Simulation summary

We ran HSE06 on r2SCAN geometries on a Ga atom (bonded to 4 O; 2.51 Å from the defect) at an O vacancy (charge +2; the missing O was bonded to 3 Ga; nearest metals Ga at 2.2 Å, Ga at 2.4 Å, Ga at 2.5 Å, Ga at 2.5 Å and Ga at 2.8 Å) in amorphous GaZnO_x (Ga/Zn = 5/1) (remark: such values missed their lab check; a learned potential made the glass; includes a lasting rearrangement of the glass) and found that its ⁷¹Ga quadrupolar coupling constant C_Q is -22.4 MHz. When a Ga atom (bonded to 4 O; 2.98 Å from the defect) at interstitial H (charge -1; as H on metal; nearest metals Zn at 1.6 Å, Ga at 1.8 Å, Zn at 2.4 Å, Ga at 3.0 Å and Zn at 3.1 Å) in amorphous Ga-Zn oxide (Ga:Zn = 1:1) is calculated with HSE06 on r2SCAN geometries (remark: such values missed their lab check; a learned potential made the glass; usually not the lowest form at this charge), the ⁷¹Ga quadrupolar coupling constant C_Q is 13.9 MHz.